Simulation summary

Within r2SCAN+rVV10, RbNaZnTe2 in C2/m, No. 12 (remark: without LO-TO splitting) is found to have an ω_max(Γ) of 238 cm⁻¹. Rb2ScReO6 in Fm-3m, No. 225 was studied in DFT (r2SCAN) (remark: without LO-TO splitting), where its ω_max(Γ) equals 851 cm⁻¹. Within r2SCAN+rVV10, CaMg2Bi2 in P-3m1 is found to have a maximum zone-center phonon frequency without the nonanalytic correction of 242 cm⁻¹, a position of the strongest Raman peak of 88 cm⁻¹, a scattering efficiency S of the strongest band at Raman shifts above 50 cm⁻¹ of 3671.6 10⁻⁹ per cm and steradian, a differential Raman cross-section per unit volume summed over all non-LO lines above 50 cm⁻¹ of 6468.9 10⁻⁹ per cm and steradian and a contribution of the strongest Raman mode to the total peak area above 50 cm⁻¹ (without longitudinal optical modes) of 57 %. YPSe in P4/nmm, No. 129 was studied in DFT (r2SCAN), where its volumetric mass density equals 5.24 g/cm³, its cohesive energy of the solid equals 4.91 eV per atom and its electronic density of states at the Fermi level N(EF) equals 0.306 per eV per atom. Li2SrNF in Cmcm, No. 63 was studied in r2SCAN+rVV10, where its formation enthalpy equals -1.6 eV per atom. half-Heusler MgPdSb in F-43m (wavelength: 633, thickness: 10) was studied in DFT-PBE, where its minimum plasma frequency over polarization directions equals 5.99 eV, its width of the transparency window above the lowest plasmon equals 0.00 eV, its optical reflectance for 633 nm light equals 9 %, its LSPR quality factor −ε′/ε″ (λ = 633 nm) equals 0.00, its lightness L* equals 55 and its colour coordinate a* equals -5. CaGeSe2 in Pm, No. 6 was studied in r2SCAN+rVV10, where its volumetric mass density equals 4.49 g/cm³, its formation energy ΔEcp relative to the most competing phases equals 37 meV atom⁻¹ and its cohesive energy of the solid equals 4.17 eV per atom. CsCuO2 in Cmcm, No. 63 was studied in hybrid DFT (HSE06), where its calculated VBM–CBM gap equals 3.1 eV. Within PBEsol with the coupling to phonons, RaAc3 in Pm-3m is found to have an electronic heat capacity coefficient γel of 40.70 mJ/(mol K²). Cs5Ag2Cl4 in P4/mmm, No. 123 was studied in vdW-DF3-opt2, where its magnetic moment per atom equals 0.0 μB per atom. Sc6CoTe2 in P-62m, No. 189 was studied in r2SCAN+rVV10, where its formation enthalpy equals -0.7 eV per atom. LiBaBr3 in Cmcm, No. 63 was studied in r2SCAN+rVV10, where its V/N equals 28 A^3/atom. Within DFT-PBEsol, SiSb in P4/nmm, No. 129 is found to have a magnetic moment per atom of 0.0 μB per atom. Within DFT (r2SCAN), YSeF in P4/nmm is found to have a modulus of elasticity in shear of 52 GPa and an elastic modulus of 133 GPa. Within r2SCAN+rVV10, Gd2SnO2Cl4 in P4mm, No. 99 is found to have a magnetic moment per atom of 0.0 μB per atom. LuYB2O6 in P-1, No. 2 was studied in DFT (r2SCAN), where its magnetic moment per atom equals 0.0 μB per atom.